{"compound": "monoclinic Ag2 Cd1 Se1 Si1 Te3", "space_group": "Cm, #8", "method": "r2SCAN0+SOC", "computed E_g^dir [eV]": 1.858}
{"compound": "tetragonal Al1 Si1 Sr1", "space_group": "I4_1md, #109", "method": "PBEsol", "remark": "doubtful", "ρλ along the c-axis [10⁻¹⁶ Ω m²]": 20.69}
{"compound": "Ba3In2Zn", "space_group": "P4/mmm", "method": "r²SCAN", "remark": "doubtful: the cell may not be fully relaxed", "in-plane Drude plasma frequency [eV]": 4.004, "c-axis Drude plasma frequency [eV]": 3.828, "orientation-averaged ρλ product [10⁻¹⁶ Ω m²]": 17.06, "in-plane ρ_0 × λ (⊥ c) [10⁻¹⁶ Ω m²]": 16.67, "ρλ along the c-axis [10⁻¹⁶ Ω m²]": 17.89}
{"compound": "tetragonal Al1 Nb4 Ru3", "space_group": "P4/mmm, #123", "method": "HSE06", "electronic DOS in a window of about ±0.2 eV centered on the Fermi energy [states/eV per atom]": 0.536}
{"compound": "rock-salt scandium monosulfide", "space_group": "Fm-3m, #225", "system": "-2.25% uniaxial strain along [001]", "method": "HSE06", "electronic DOS in a window of about ±0.2 eV centered on the Fermi energy [states/eV per atom]": 0.402, "⟨v_F⟩ [10⁵ m/s]": 9.377, "energy difference ΔE with respect to the unstrained lattice [meV/atom]": 7.341, "uniaxial stress σ (positive in tension) [GPa]": -6.293}
{"compound": "tetragonal Mo5 Nb4 Ta2 W1", "space_group": "I4/mmm, #139", "method": "r²SCAN", "atomic volume [Å³/atom]": 16.7}
{"compound": "ZrSnS3Se", "space_group": "P3m1", "method": "HSE06", "remark": "doubtful: it includes the strain energy of another functional's geometry", "E_f [eV atom⁻¹]": -1.07}
{"compound": "hexagonal hafnium ditelluride", "space_group": "P6_3mc, #186", "system": "+2% biaxial strain in the (0001) plane", "method": "rVV10", "remark": "without LO-TO splitting", "highest-frequency Γ mode without LO–TO splitting [cm^-1]": 168}
{"compound": "monoclinic Pb3 S5 Se1 Sn3", "space_group": "Cm, #8", "system": "-0.75% biaxial strain in the (100) plane", "method": "MACE-MPA-0 (machine-learned potential)", "atomic volume [Å³/atom]": 27.5}
{"compound": "orthorhombic Al1 Co2 Si1", "space_group": "Immm, #71", "method": "r²SCAN", "a-axis lattice constant [Å]": 3.938, "b-axis length [Å]": 3.939, "unit-cell edge length c [Å]": 5.567, "calculated density [g/cm^3]": 6.650, "mean NN distance [Å]": 2.411, "mean Co–neighbor distance (8 nearest neighbors) [Å]": 2.412}
{"compound": "cubic Cl6 Cs2 Li1 Tl1", "space_group": "Fm-3m, #225", "method": "r2SCAN+D3(BJ)-ATM", "atomic volume [Å³/atom]": 27.9}
{"compound": "GaBP2", "space_group": "P3m1", "system": "-3% biaxial strain in the (0001) plane", "method": "HSE06", "remark": "without LO-TO splitting", "highest-frequency Γ mode without LO–TO splitting [cm^-1]": 771}
{"compound": "CdMg2SO2", "space_group": "Cm", "method": "r²SCAN", "computed band gap [eV]": 1.09}
{"compound": "trigonal Ag1 F6 Ga1 Sn1", "space_group": "P312, #149", "system": "at 10 GPa", "method": "r²SCAN", "atomic volume [Å³/atom]": 13.1}
{"compound": "monoclinic Mg1 Mn1 O2 Se2 Sr2", "space_group": "Cm, #8", "method": "r²SCAN", "magnetic moment per atom [μ_B/atom]": 0.00}
{"compound": "tetragonal Al1 Cu2 Rh1", "space_group": "P4mm, #99", "method": "r²SCAN", "phonon-limited basal-plane resistivity at room temperature [μΩ-cm]": 7.942, "c-axis ρ_e-ph at room temperature [μΩ-cm]": 16.95, "e-ph coupling constant": 0.230, "electronic mean free path at room temperature [nm]": 15.27}